atomic F adsorbed on hydroxylated monoclinic ZrO2(-111), with 2.3 terminal OH, 2.3 bridging OH and 2.3 H2O per nm², coverage of 0.75 nm⁻²
functional: r²SCAN+rVV10
sum of the net atomic Bader charges over the adsorbate: -0.76 e
ΔE_vac on adsorption: 0.20 eV
absolute net spin population of the adsorbate from Hirshfeld analysis: 0.00 Bohr magnetons

the aqueous cleavage of the Si-Ge bond of SiH2(GeH3)-GeH3 (a cluster model of SiGe) by OH⁻ with N(CH3)4⁺, 3 further explicit waters, etchant at 1 mol/L, its parts already together, associative path
functional: LC-ωPBE-D3(BJ)/SMD//B3LYP-D4
remark: this method missed its lab check; the change with temperature is unreliable; a structure keeps a stray imaginary mode; the vibrations don't confirm a saddle; ωB97M-V's barriers for Ge and SiGe are far above those from measured etch rates
base-10 logarithm of the per-bond Eyring rate in s⁻¹ at 80 °C and a pre-associated etchant concentration of 1 mol L⁻¹: 3.6

Mo(110) (clean surface), reaction [C5H4N]* + Mo(PhEt)2 → [C5H4N]Mo(PhEt)* + PhEt (Mo(PhEt)2 = bis(ethylbenzene)molybdenum) at a full inhibitor layer of pyridine (bound by pyridine → C5H4N* + ½ H2; 4.6 per nm²), surface cell area 1.54 nm², p = 10 Pa
functional: transition-state theory on rev-vdW-DF2//r²SCAN+rVV10
remark: not checked against measurements; a structure isn't fully relaxed; from a constrained structure, not a true saddle; with estimated vibrations
log10 of the surface reaction rate constant relative to the adsorbed state, k in s⁻¹, T = 250 °C: -15.2

bare TiN(100), reaction WCl5 → WCl4* + Cl* at a full inhibitor layer of butanethiol (bound by BuSH → C4H9S* + ½ H2; 5.6 per nm²), 1.78 nm² cell
functional: r²SCAN+rVV10
remark: not checked against measurements; from a constrained structure, not a true saddle; the inhibitors move aside, over an unknown barrier; the reference layer relaxed to a lower form; the top may be a constrained point on the way into the layer
transition-state energy referenced to the reactants at infinite separation: 1.88 eV
inhibitor-induced shift in transition-state energy (inhibited minus uninhibited surface, each at its best site): 6.77 eV

HfO2 with the monoclinic P21/c structure and 18.8% cationic substitution by Ti, σ = 0, single SQS configuration, Hf26Ti6O64
functional: HSE06 on r²SCAN+rVV10 geometries
remark: not checked against measurements
energy referenced to the polar Pca21 structure: -84.1 meV per formula unit

Pt(MeCp)Me3 adsorbed on bare cubic TaN(100), distorted, molecular adsorbate, areal density 0.65 nm⁻²
functional: r²SCAN+rVV10
remark: partly dissociated, with a bond stretched by over 18%; the thin slab distorts; the surface is metastable, as it has a lower form
E_def(surface): 0.80 eV
E_def(adsorbate): 4.14 eV
E_int between the deformed adsorbate and surface: -8.02 eV
dispersion component of the adsorption energy from the nonlocal correlation functional: -1.01 eV

amorphous Si3N4 with 4.3×10¹⁴ cm⁻² NH2 and 4.3×10¹⁴ cm⁻² NH, reaction N-H* + Mo(NtBu)2(NMe2)2 → N-Mo(NtBu)2(NMe2)* + HNMe2 (Mo(NtBu)2(NMe2)2 = bis(tert-butylimido)bis(dimethylamido)molybdenum), slab cell with a surface area of 2.33 nm²
functional: HSE06-D3(BJ)//r²SCAN+rVV10
remark: r2SCAN+rVV10 missed its lab check on barriers; its edge-sharing tetrahedra may be unusually reactive; one patch of a glass that a learned potential made; the slab has a lower form
ΔE‡ (from the adsorbed state): 0.72 eV
transition-state energy referenced to the reactants at infinite separation: -0.50 eV

the gas-phase ion-pair formation e⁻ + InMe → In⁺ + CH3⁻ + e⁻
functional: B2GP-PLYP-D3(BJ)//ωB97X-D3(BJ)
remark: not checked against measurements
reaction threshold energy from thermochemistry at 0 K: 7.95 eV

interstitial C in the Rh(100) subsurface, energetically most favourable site up to 2.15 Å into the slab, at 1.7 C atoms per square nanometre
functional: RPBE on rescaled rev-vdW-DF2 geometries
remark: the same calculation in rev-vdW-DF2 missed its lab check on pure metals
carbon absorption energy from CH4 gas with release of 2 H2 to the gas phase (positive = endothermic): 2.23 eV
energy with respect to surface-adsorbed C: 1.29 eV

gas-phase ligand exchange between SiHCl3 and Al(C2H5)3 to form SiCl3CH2CH3 and AlH(C2H5)2
functional: transition-state theory with Eckart tunneling on PW6B95-D3(BJ)//ωB97X-D3(BJ)
remark: not checked against measurements
log10 rate constant (cm3 molecule-1 s-1, 100 °C, high-P limit): -25.1
log10 rate constant (cm3 molecule-1 s-1, 200 °C, high-P limit): -23.2
log10 rate constant (cm3 molecule-1 s-1, 300 °C, high-P limit): -21.9
log10 rate constant (cm3 molecule-1 s-1, 400 °C, high-P limit): -21.0

product complex of the gas-phase ligand exchange TiCpCl3 + Al(CH3)3 → Ti(CH3)CpCl2 + Al(CH3)2Cl, spin singlet
functional: ωB97M-V//ωB97X-D3(BJ)
remark: not checked against measurements
H − H(separated reactants) at 298 K: -80.0 kJ mol⁻¹

elementary step CHCHCCCHCHCC* → CCCHCHCC* + C2H2* on IrAl(110) with mixed Al/Ir termination
functional: r²SCAN+rVV10//rev-vdW-DF2
remark: the same calculation in rev-vdW-DF2 missed its lab check
activation energy (E_a) relative to the adsorbed reactant state: 1.46 eV

interstitial O at the Σ9 (221)[1-10] symmetric tilt grain boundary in CsCl-type NiAl, 4.06 solute atoms per nm²
functional: DFT-r2SCAN
remark: a lower structure may exist
minimum O-Al distance: 1.81 Å
minimum O-Ni distance: 2.04 Å
Q_Bader of solute O: -1.79 e
solute-induced expansion normal to the boundary (relative to the clean boundary): 0.14 Å

amorphous In-Zn mixed oxide with a molar In-to-Zn ratio of 1:3, In atom (bonded to 5 O; 3.26 Å from the defect) at interstitial H (charge -1; as H on metal; nearest metals Zn at 1.7 Å, Zn at 1.7 Å, Zn at 2.5 Å, Zn at 2.7 Å and Zn at 2.8 Å)
functional: LAK on r²SCAN geometries
remark: such values missed their lab check, which had only other elements; a learned potential made the glass; usually not the lowest form at this charge
indium-115 quadrupolar coupling C_Q: -261 MHz

amorphous mixed oxide of indium, gallium and zinc in the atomic proportions 5:1:6, O atom (bonded to 2 In and 2 Zn; 3.94 Å from the defect) at interstitial H (charge -1; as H on metal; nearest metals In at 1.9 Å, Zn at 1.9 Å, Zn at 2.4 Å, In at 2.5 Å and Ga at 3.2 Å)
functional: DFT-r2SCAN
remark: not checked against measurements; a learned potential made the glass; usually not the lowest form at this charge; without the cell's charged background, about 0.2 eV higher per unit of positive charge; with the core hole its sign may differ
initial-state O 1s binding energy relative to the average for oxygen in the defect-free film: -0.17 eV
O 1s binding energy shift without final-state effects, relative to the same atom in the absence of the defect: 0.11 eV

gas-phase reaction Bi(OiPr)3 → BiH(OiPr)2 + Me2CO
functional: transition-state theory on CCSD(T)//PBE0-D3(BJ)
remark: not checked against measurements
lg(k∞/s⁻¹) at T = 200 °C: -3.5
lg(k∞/s⁻¹) at T = 300 °C: -0.4
lg(k∞/s⁻¹) at T = 400 °C: 1.7

two-atom system of uncharged B and C in free space, lowest-energy spin-unrestricted solution found
functional: scalar-relativistic LDA
remark: unlike r2SCAN's
N_α − N_β at R = 1 Å: 1

Cu(111) (clean surface), reaction [C4H9S]* + AlMe2(OiPr) → Me* + [C4H9S]AlMe(OiPr) (AlMe2(OiPr) = isopropoxodimethylaluminium) at a full inhibitor layer of butanethiol (bound by BuSH → C4H9S* + ½ H2; 6.1 per nm²), less one molecule per cell,, surface cell area 1.48 nm², p = 10 Pa
functional: transition-state theory on r²SCAN+rVV10
remark: not checked against measurements; an unconfirmed saddle; with estimated vibrations
Arrhenius activation energy for reaction from the adsorbed state (250 °C): 1.05 eV
log10 A (s⁻¹), reaction from the adsorbed state, 250 °C: 13.1
log10 of the surface reaction rate constant relative to the adsorbed state, k in s⁻¹, T = 250 °C: 2.9
log10 of the reverse rate constant in s⁻¹ at 250 °C: 12.1
log10 of the reaction probability per surface collision at 250 °C: -9.2

aqueous cleavage of the Ge-N bond of Ge(OH)3-NHGeH3 (a cluster model of germanium oxynitride) by HCl, 1 M pre-complexed etchant, +3 explicit H2O, associative route
functional: PBE0-D3(BJ)/SMD//B3LYP-D4
remark: this method missed its lab check
Δ‡G at 25 °C (greatest increase from the reactants or any preceding local minimum): 42.4 kJ mol⁻¹
base-10 logarithm of the per-bond Eyring rate in s⁻¹ at 25 °C and a pre-associated etchant concentration of 1 mol L⁻¹: 5.4

the aqueous reaction HF + Ti(OH)3(OTiF(OH)2) → TiF2(OH)2 + Ti(OH)4, undissociated molecules at 1 mol/L in pure water, no explicit solvent
functional: PBE0-D3(BJ)/SMD//B3LYP-D4
remark: checked against only a few measurements; the continuum hydrates HF too weakly
free-energy change ΔG from reactants to products at 25 °C: -30.1 kJ mol⁻¹

two-atom system of uncharged O and Ag in free space, energetically lowest electronic state obtained
functional: scalar-relativistic r²SCAN
energy of the next electron configuration found above the lowest at 1 Å separation: 0.48 eV
energy of the next electron configuration found above the lowest at 1.1 Å separation: 0.22 eV
energy of the next electron configuration found above the lowest at 1.2 Å separation: 0.07 eV
energy of the next electron configuration found above the lowest at 1.3 Å separation: 0.06 eV
energy of the next electron configuration found above the lowest at 1.4 Å separation: 0.16 eV
energy of the next electron configuration found above the lowest at 1.5 Å separation: 0.34 eV

the gas-phase dissociative electron attachment e⁻ + GaH2Cl → GaHCl⁻ + H
functional: B2GP-PLYP-D3(BJ)//ωB97X-D3(BJ)
remark: not checked against measurements
reaction threshold energy from thermochemistry at 0 K: 1.35 eV

an isolated pair of neutral K and Sc atoms, lowest electronic state found, head-on collision, by centre-of-mass energy
functional: scalar-relativistic Hartree-Fock
remark: not checked against measurements
classical turning point at 3 eV: 2.233 Å
classical turning point at 10 eV: 1.719 Å
classical turning point at 30 eV: 1.357 Å
classical turning point at 100 eV: 0.985 Å
classical turning point at 300 eV: 0.727 Å
classical turning point at 1000 eV: 0.4782 Å

clean C54 TiSi2(001) surface, C atom (in C8H24N4Ta; bonded to 3 H and N, and to Ti of the surface) of reacted Ta(NMe2)5 (split into C8H24N4Ta (on Si and Ti) and C2H6N (on Ti)), surface coverage 0.64 nm⁻²
functional: r²SCAN on r²SCAN+rVV10 geometries
remark: the thin slab distorts; the surface is metastable, as it has a lower form; other products may be lower
C Bader charge (ground state): 0.32 e
Bader charge on core-ionised C, counting the hole's positive charge: -0.79 e
number of electrons gained by the adsorbate on core-hole formation from Bader analysis, which overestimates the charge transfer: 0.62